First-principles data

We ran r2SCAN+rVV10 with HSE06 band edges on the CuBr(110)/InGaP₂(112) [zincblende (110)] heterojunction, fit 2 (remark: not checked against measurements) and found that its VBO (film − the substrate) is -0.21 eV and its CBO (film − the substrate) is 0.20 eV.